GGA-PBEsol predicts that HfSiC$_{2}$ (P6$_{3}$mc) ((0001) biaxial strain, ε = +1.6%) has a hole effective mass (harmonic mean over directions) of 0.524 m_e and an average in-plane stress (tensile positive) of 4.076 GPa. HSE06@PBE gives beryllium zinc cadmium oxide (Be$_{2}$ZnCdO$_{4}$) (Pm) ([100] axis strained uniaxially by -1%) a computed direct band gap of 3.084 eV. optB88-vdW predicts that Hf$_{2}$ZrSi$_{3}$N$_{8}$ (P1) has a hole effective mass (harmonic mean over directions) of 1.540 m_e. GGA-PBEsol gives molybdenum cobalt germanide (MoCoGe) (P-62m) a mass per unit volume of 9.588 g/cc, an avg. NN distance r$_{NN}$ of 2.408 Å, a unit-cell parameter a of 6.004 Å, a c-axis length of 3.786 Å and a mean distance between the molybdenum site and the 15 closest atoms of 2.837 Å.